Simulation summary

Q: What does r2SCAN+rVV10 give for monoclinic LiNa2Br3 [C2/m]?
A: The computed minimum direct energy gap is 5.19 eV.